At the r²SCAN level, a neutral copper monovacancy (V_Cu) (site 1 of 5) in Cu10InLa (space group Pmmm) (cell size N_atoms = 24) shows a mean outward relaxation of the nearest neighbours around the defect of -0.056 Å and a maximum change in position of a host atom of 0.058 Å.